First-principles data

## amorphous InGaZnO4, Zn atom (bonded to 4 O at 1.92 to 2.08 Å), defect-free, quenched sample 7
HSE06 on r²SCAN geometries results
remark: such values missed their lab check; a learned potential made the glass
nuclear quadrupole coupling constant C_Q of ⁶⁷Zn: 17.9 MHz